Crystal	System	Method	Remark	Result
H-terminated Si(001)-(2×1) under −1.5% biaxial strain	reaction SiCl2(g) + H* → SiHCl2* (insertion in a surface bond) at a surface Si atom, 2.29 nm² surface cell	HSE06-D3(BJ)//r2SCAN+rVV10	not checked against measurements	E_ads of the unreacted molecule (negative = bound) -0.91 eV; reaction energy ΔE, separated reactants → product -2.17 eV
amorphous SiO2 with 1.4 × 10¹⁴ free OH groups/cm²	etch step (*O)2SiF2 + Cl2(g) → (*O)SiClF2 + *OCl (Cl2 breaking the Si-O back bond; once the site has reacted with 1 HF), at the Si atom initially bonded to two F (1.58, 1.58 Å) and two O (1.59, 1.60 Å), 1.59 Å bond cleaved, 1.45 nm² surface cell	HSE06-D3(BJ)//r2SCAN+rVV10	not checked against measurements; one patch of a glass that a learned potential made; one site of one small amorphous model; the surface is metastable, as it has a lower form	adsorption energy ΔE_ads of the unreacted species (more negative = more strongly bound) -0.40 eV; ΔE (separated reactants → product) 1.21 eV; reaction energy E_rxn of product formation at the best site located, referenced to infinitely separated reactants 1.18 eV